rhombohedral ordered Ga0.5Al0.5Sb [R3m, No. 160] | SCAN (remark: doubtful: it includes the strain energy of another functional's geometry) | energy of formation -0.18 eV per atom
tetragonal AlScZr2 [P4mm, No. 99] | r²SCAN | energy of formation -0.24 eV per atom